First-principles data

- Al2NP (space group P3m1): PBE minimum optical phonon frequency ω_min at the Γ point (imaginary modes negative) 146.5 cm⁻¹